First-principles data

[HSE06 hybrid DFT] MoRu2Ni in P4/mmm: formation energy = 0.0 eV atom⁻¹
[HISS] Si5C3Ge2 in I-4m2, (001) plane strained biaxially by -0.8%: volume per atom = 14 A^3/atom
[r2SCAN meta-GGA] TaRh2Al3 in P4mm: density = 8.932 g/cc, mean nearest-neighbour distance = 2.566 Å, a = 2.986 Å, lattice parameter c = 9.752 Å, average of the 12 shortest interatomic distances from the Rh site = 2.742 Å
[HSE06 hybrid DFT] VPbO2 in R-3m, +3% strain along [1-100], no Poisson relaxation (remark: doubtful): energy relative to the unstrained structure = -1.879 meV atom⁻¹
[DFT (PBEsol)] W3Ti in Ama2 (remark: doubtful): DOS near EF (about ±0.2 eV) = 0.894 states/eV per atom
[HSE06 hybrid DFT] CaCo2SiSb in Fmm2: calculated band gap = 0.0 eV
[PET-OMAD-S (machine-learned potential)] Ta10PdPt in C2/m: B0 = 200 GPa
[rMS-RPBEl] BaPbTe2 in R-3m: volume per atom = 40 A^3/atom
[r2SCAN meta-GGA] RuNiCu in P4mm: density = 10.27 g/cc, mean nearest-neighbour distance = 2.511 Å, a = 2.562 Å, lattice parameter c = 11.00 Å, average of the 12 shortest interatomic distances from the Ru site = 2.608 Å
[LDA+U] Na2TeF6 in P-31m: lowest q = 0 optical phonon frequency ν_opt (minus sign if imaginary) = -54.71 cm^-1
[HSE06 hybrid DFT] Sr3CuAg2As3 in R32: lowest q = 0 optical phonon frequency ν_opt (minus sign if imaginary) = 68.92 cm^-1
[DFT (PBEsol)] AgMg2GaS4 in I-42m: isotropic shear modulus μ (Hill approximation) = 19.54 GPa, Young's modulus (Voigt–Reuss–Hill average) = 53.21 GPa, elastic tensor component C11 = 81.45 GPa, elastic tensor component C12 = 58.54 GPa, elastic tensor component C13 = 55.86 GPa
[DFT (PBEsol)] In2Al2PSb2As in C2, on the lattice of Ga2Al2PSb2As: lowest q = 0 optical phonon frequency ν_opt (minus sign if imaginary) = 35.27 cm^-1
[PET-OMAD-S (machine-learned potential)] GaAl3N3As in Pm: volume per atom = 13 A^3/atom
[r2SCAN meta-GGA] Al4NAs3 in Amm2, (010) plane strained biaxially by +3%, remaining dimensions unchanged: lowest q = 0 optical phonon frequency ν_opt (minus sign if imaginary) = -165.6 cm^-1
[SCAN+rVV10] Mg2CdS3 in Cc: calculated band gap = 3.0 eV
[BEEF-vdW] AgInSeTe in I212121: volume per atom = 33 A^3/atom
[AFQMC] BaSrO4 in Amm2: energy of cohesion = 4.417 eV atom⁻¹
[rMS-RPBEl] CaTi2Ir2 in I4/mmm: volume per atom = 20 A^3/atom
[TASK] Ag2TiF6 in P-31m (remark: doubtful): harmonic mean of the directional hole effective masses = 7.050 mₑ
[PET-MAD-S 1.6 (machine-learned potential)] KYF4 in P4/mmm: formation energy = -4.0 eV atom⁻¹
[r2SCAN+D3(BJ)] Hf2SnPtSe8 in P2/m, +1.2% [100] uniaxial strain (remark: without LO-TO splitting): highest optical phonon frequency at Γ = 243 cm^-1
[PET-OMat-S (machine-learned potential)] delta-NbNi3, (010) plane strained biaxially by +1.6%: lowest q = 0 optical phonon frequency ν_opt (minus sign if imaginary) = 121.5 cm^-1
[DFT (PBEsol)] BaNiLiGa in R3m: volume per atom = 22 A^3/atom
[r2SCAN meta-GGA] Rb3AuI2 in I4/mmm: volume per atom = 48 A^3/atom
[r2SCAN meta-GGA] Ru2PtNi in Cmmm: volume per atom = 13 A^3/atom
[r2SCAN meta-GGA] HfTa3Ga2N2 in P3m1: formation energy = -0.8 eV atom⁻¹
[DFT-LDA] NbAsS in Immm, +3% [001] uniaxial strain: volume per atom = 17 A^3/atom
[r2SCAN meta-GGA] HfTiSi2O8 in C222, -2.25% [010] uniaxial strain: lowest q = 0 optical phonon frequency ν_opt (minus sign if imaginary) = 122.2 cm^-1
[DFT (PBEsol)] Mn3Zn2Al in Cmmm (remark: without LO-TO splitting): highest optical phonon frequency at Γ = 330 cm^-1
[rev-vdW-DF2] Sr3AsBi in Pmmn: volume per atom = 37 A^3/atom
[r2SCAN-L] MoPd4 in I4/m, (001) plane strained biaxially by +3%: DOS near EF (about ±0.2 eV) = 0.828 states/eV per atom, energy relative to the unstrained structure = 15.32 meV atom⁻¹, half-trace of the in-plane stress tensor (compression negative) = 5.005 GPa